Computed values

Compound  Space group  Case  Theory  Remark  Result
Ba2Pd4As2BiSb  Cmcm  -  PET-OMat-S (machine-learned potential)  -  formation energy -0.72 eV per atom
kyanite (Al2SiO5)  P-1  Fe substituting for Si (site 2 of 2), 1 in 4  HLE16  -  net spin moment of the cell 4.002 μB; largest spin moment on one atom 3.525 μB
Sr2Au3Bi  Fmmm  neutral Au vacancy (site 1 of 2), 36-atom cell  HSE12s  -  density of states within about 0.4 eV of the Fermi level 0.247 states/eV per atom
Mg2Cd2S3Se  R3m  neutral sulfur vacancy (V_S) (site 1 of 3), 32 atoms per supercell  DD-RSH-CAM  -  calculated widest gap near the Fermi level 2.852 eV; calculated gap between filled and empty levels 2.852 eV
InBi  P4/nmm  phosphorus at the bismuth position (P_Bi), P doping level: 6.25%  DFT-LDA  -  density of states within about 0.4 eV of the Fermi level 0.316 states/eV per atom
In3Ga2N5  Imm2  neutral indium vacancy (V_In) (site 2 of 2), 30 atoms per supercell  DFT-LDA  -  net spin moment of the cell 3 μB; largest spin moment on one atom 0.824 μB
Tl2O  R-3m  sheet, 2 layers  rev-vdW-DF2  -  cleavage energy 0.30 J/m²
FeCu4Pd4  I4/mmm  -  GGA-PBEsol  -  net magnetic moment 0.44 μB per atom
MoMn2Ga(110)  P4/mmm  6.3-Å-thick slab  WC  doubtful  density of states within about 0.2 eV of the Fermi level 1.232 states/eV per atom; spin polarisation near the Fermi level 7.29 %; largest spin moment on one atom 3.424 μB
VCo7  P-6m2  iron at the cobalt position (Fe_Co) (site 2 of 3), 1/21 substitution  r2SCAN+rVV10  doubtful  substitution energy 0.10 eV
NiS2  -  (100) film, thickness ≈ 9 Å, Te substituted for the outermost S  r²SCAN  -  work function 4.42 eV
TiSiO4  P-421m  neutral O interstitial, 48-atom cell  HSE  -  calculated widest gap near the Fermi level 3.598 eV; calculated gap between filled and empty levels 3.598 eV
Heusler MnCo2Si  Fm-3m  sodium at the silicon position (Na_Si), 1/8 substitution  r2SCAN-L  doubtful: it includes the strain energy of another functional's geometry  substitution energy 4.39 eV
tetragonal Sm-Zn-Al compound SmZn$_2$Al$_2$  I4/mmm  neutral Al-on-Sm antisite defect, 25 atoms per supercell  r²SCAN  not the ground state  density of states within about 0.4 eV of the Fermi level 0.827 states/eV per atom; spin polarisation near the Fermi level 58.33 %; net spin moment of the cell 22.95 μB; largest spin moment on one atom 5.617 μB
Al3As2Sb  Pmn21  -  PET-OMAD-S+D3(BJ) (machine-learned potential)  -  volume 24.1 Å³ per atom
K3H2F  Immm  (100) surface, 9.7 Å film  HSE  -  surface energy 0.34 J/m²